Ni5Zn4Ga (P4/m), -1.2% uniaxial strain along [001] by DFT (PBE) → average transverse strain 0.514 %
Ti2Si3C5 (P3m1), +2.4% uniaxial strain along [1-100] by DFT (PBE) → average transverse strain -0.508 %
MgCdZn2O4 (P3m1), -3% uniaxial strain along [1-100] by DFT (PBEsol) → average transverse strain 1.067 %
InGaN2 (P3m1), -3% uniaxial strain along [1-100] by DFT (PBE) → average transverse strain 0.814 %
chalcopyrite MgSiN2, +3% uniaxial strain along [110] by DFT (PBEsol) → average transverse strain -1.206 %
Li2HfWO6 (R3), +1.2% uniaxial strain along [0001] by DFT (PBE) → average transverse strain -0.349 %
Sn2Si3Ge5 (R3m), -1.5% uniaxial strain along [0001] by DFT (PBE) → average transverse strain 0.274 %
Y2Sc2InN5 (R3m), -1.5% uniaxial strain along [0001] by DFT (PBEsol) → average transverse strain 0.321 %